Task: estimate the rev-vdW-DF2 result for Ti(N(CH3)2)Cl adsorbed on Si-terminated C54-TiSi2(111) (remark: this method missed its lab check).
Answer: formation energy relative to Ti(s), CH4(g), NH3(g), HCl(g) and H2(g) -1.39 eV

Q: What does r2SCAN+rVV10//rev-vdW-DF2 give for Mo(110) with adsorbed CH3C(C)CH2 (remark: the same calculation in rev-vdW-DF2 missed its lab check)?
A: The ΔE_form (ref. CH4(g) and H2(g)) is 2.60 eV.

Task: estimate the DFT (r2SCAN) result for Cl interstitial in amorphous In-Ga-Zn-O (In:Ga:Zn = 2:1:1) (at a site where it rests at charge -1 as a chloride ion, with Cl bonded to In at 2.62 Å, In at 2.65 Å, In at 2.77 Å, In at 2.96 Å, In at 2.97 Å, Fermi level at the conduction band minimum, against ½Cl2) (remark: a learned potential made the glass; not checked against measurements; one site in one model).
Answer: energy of formation for charge state -1 -0.27 eV

Q: What does optB88-vdW//rev-vdW-DF2 give for Rh(111) with adsorbed CH3CNHCH2 (remark: the same calculation in rev-vdW-DF2 missed its lab check)?
A: The formation energy E_f with respect to gaseous CH4, NH3 and H2 is 2.20 eV.

Q: What does r2SCAN+rVV10//rev-vdW-DF2 give for CH3C(CH2)NC on the Ni/Si-terminated NiSi(111) surface at an initial Si adatom coverage of 13.0 nm⁻² (1.16 nm² of surface per periodic cell) (remark: the same calculation in rev-vdW-DF2 missed its lab check on clean surfaces; the surface itself rearranges)?
A: The formation energy E_f with respect to gaseous CH4, NH3 and H2 is 5.34 eV and the ΔE_ads relative to the clean surface (positive = weaker adsorption) is 1.07 eV.

Task: estimate the DFT (r2SCAN) result for one H2O molecule incorporated in a-InGaZnO4 (intact or as two OH groups) (at a site beside a void where it rests at charge 0 as two hydroxyls, with O bonded to Zn at 1.92 Å, In at 2.11 Å, Zn at 2.24 Å, and O bonded to Ga at 1.96 Å, Zn at 2.17 Å, Ga at 2.20 Å, Fermi level at the conduction band minimum, against water vapour) (remark: a learned potential made the glass; not checked against measurements, and a related check on crystals missed; without dispersion; one site in one model).
Answer: energy of formation for charge state 0 -1.18 eV

Q: What does HISS give for F at an interstitial site in amorphous Ga-Zn oxide (Ga:Zn = 2:1 at. ratio) (at a site where it rests at charge -1 as a fluoride ion, with F bonded to Zn at 2.04 Å, Zn at 2.09 Å, Zn at 2.27 Å, Zn at 2.39 Å, Fermi level at the conduction band minimum, against ½F2) (remark: a learned potential made the glass; not checked against measurements; one site in one model)?
A: The energy of formation for charge state -1 is -4.31 eV.

Task: estimate the hybrid DFT (HSE06) result for interstitial O near the interface of amorphous Al2O3 on amorphous InGaZn4O7 (5.4 Å into the amorphous Al2O3 from interface 2, bonded to 1 O at charge +2, bonded to 4 Al at charge -2, Fermi level at the VBM of amorphous InGaZn4O7, against O2 molecules) (remark: one site in one model; not converged with the cell's size; its depth differs with its charge; not checked against measurements).
Answer: formation energy for a defect charge of -2 4.78 eV